DFT results

r2SCAN+rVV10 run on Mo3Ru3AgAl (Pmm2, #25) finished: volume = 14.8 Å^3/atom